{"formula": "Hf5NbC6", "sg": "C2/m", "case": "(10-1) surface, ending in Hf5NbC6 over Hf5NbC6", "xc": "r²SCAN", "outward relaxation of surface C atoms relative to the slab center [Å]": 0.00, "outward relaxation of surface Hf atoms relative to the slab center [Å]": -0.08, "outward relaxation of surface Nb atoms relative to the slab center [Å]": -0.19}
{"formula": "Pb", "sg": "Fm-3m", "case": "(110) surface, ending in half a plane of Pb over Pb", "xc": "r²SCAN", "outward relaxation of surface Pb atoms relative to the slab center [Å]": -0.30}
{"formula": "ferric vanadate", "sg": "Cmcm, No. 63", "case": "(010) face, a half layer of Fe termination above 2 O", "xc": "r2SCAN+U", "outward relaxation of surface Fe atoms relative to the slab center [Å]": -1.23}
{"formula": "Pu3Co", "sg": "Cmcm, No. 63", "case": "(021) face, Pu termination above PuCo", "xc": "r²SCAN", "outward relaxation of surface Pu atoms relative to the slab center [Å]": -0.21}
{"formula": "rock-salt NaBr", "sg": "Fm-3m", "case": "(100) surface, ending in NaBr over NaBr", "xc": "r2SCAN+rVV10", "outward relaxation of surface Na atoms relative to the slab center [Å]": -0.07, "outward relaxation of surface Br atoms relative to the slab center [Å]": 0.06}
{"formula": "Sr6Al7O16", "sg": "I-43d, No. 220", "case": "(110) face, a half layer of Al2O4 termination above Al, O, SrO2, AlO, Sr, 2 O, Sr2Al, 2 O, Sr, AlO, SrO2, O, Al and Al2O4", "xc": "r²SCAN", "outward relaxation of surface Al atoms relative to the slab center [Å]": -0.57}
{"formula": "CaSi3", "sg": "I4/mmm, No. 139", "case": "(001) face, a half layer of Ca termination above Ca", "xc": "r²SCAN", "outward relaxation of surface Ca atoms relative to the slab center [Å]": -0.25}
{"formula": "SrPdSi3", "sg": "I4mm, No. 107", "case": "(100) face, SrPdSi3 termination above SrPdSi3", "xc": "r²SCAN", "outward relaxation of surface Sr atoms relative to the slab center [Å]": 0.02, "outward relaxation of surface Pd atoms relative to the slab center [Å]": -0.16}
{"formula": "CaSn", "sg": "Cmcm, No. 63", "case": "(110) face, Ca termination above Sn", "xc": "r²SCAN", "outward relaxation of surface Ca atoms relative to the slab center [Å]": -0.36}
{"formula": "Cs2Na3TlO4", "sg": "P21/c, No. 14", "case": "(001) face, Na termination above Na and O", "xc": "r²SCAN", "outward relaxation of surface Na atoms relative to the slab center [Å]": -0.17}
{"formula": "MgSc5N6", "sg": "C2/m, No. 12", "case": "(10-1) face, MgSc5N6 termination above MgSc5N6", "xc": "r²SCAN", "outward relaxation of surface N atoms relative to the slab center [Å]": -0.02, "outward relaxation of surface Sc atoms relative to the slab center [Å]": -0.05, "outward relaxation of surface Mg atoms relative to the slab center [Å]": -0.10}
{"formula": "Mg13Co", "sg": "C2/m", "case": "(100) surface, ending in Mg over 2 Mg", "xc": "r²SCAN", "outward relaxation of surface Mg atoms relative to the slab center [Å]": -0.11}
{"formula": "GdO2", "sg": "C2/m, No. 12", "case": "(11-1) face, O termination above O and Gd", "xc": "r²SCAN", "outward relaxation of surface O atoms relative to the slab center [Å]": -0.14}
{"formula": "Bi2TiO5", "sg": "Pnma, No. 62", "case": "(001) face, Bi termination above O and O", "xc": "r²SCAN", "outward relaxation of surface Bi atoms relative to the slab center [Å]": -0.24}
{"formula": "Cs2K4Fe2O5", "sg": "C2/m", "case": "(11-1) surface, ending in Cs over K", "xc": "r2SCAN+U", "outward relaxation of surface Cs atoms relative to the slab center [Å]": -0.07}
{"formula": "Sb8Se3S9", "sg": "P-1", "case": "(011) surface, ending in 2 S over Se", "xc": "r2SCAN+rVV10", "outward relaxation of surface S atoms relative to the slab center [Å]": -0.10}
{"formula": "HoCoGa", "sg": "Pnma", "case": "(101) surface, ending in Ho over Ga", "xc": "r²SCAN", "outward relaxation of surface Ho atoms relative to the slab center [Å]": -0.12}
{"formula": "TaVO4", "sg": "P2/c, No. 13", "case": "(010) face, 2 O termination above V", "xc": "r2SCAN+U", "outward relaxation of surface O atoms relative to the slab center [Å]": 0.00}
{"formula": "barium zinc niobate", "sg": "P-3m1, No. 164", "case": "(0001) face, a half layer of Zn termination above BaO3", "xc": "r²SCAN", "outward relaxation of surface Zn atoms relative to the slab center [Å]": -0.64}
{"formula": "C8H4ClN2OTl", "sg": "P21/c, No. 14", "case": "(011) face, N (out of ON) termination above a half layer of C, TlCl, O, O (out of ON) and C", "xc": "r2SCAN+rVV10", "outward relaxation of surface N atoms relative to the slab center [Å]": -0.06}
{"formula": "ErZnAsO", "sg": "P4/nmm, No. 129", "case": "(001) face, a half layer of Zn termination above As", "xc": "r²SCAN", "outward relaxation of surface Zn atoms relative to the slab center [Å]": -0.81}
{"formula": "calcium carbonate", "sg": "P-1, No. 2", "case": "(001) face, O termination above CaC", "xc": "r²SCAN", "outward relaxation of surface O atoms relative to the slab center [Å]": 0.01}
{"formula": "olivine-type NaHoGeO4", "case": "(010) face, a half layer of Na termination above O", "xc": "r²SCAN", "outward relaxation of surface Na atoms relative to the slab center [Å]": 0.11}
{"formula": "Cu2ZrF8", "sg": "I222, No. 23", "case": "(011) face, F termination above CuF", "xc": "r²SCAN", "outward relaxation of surface F atoms relative to the slab center [Å]": -0.21}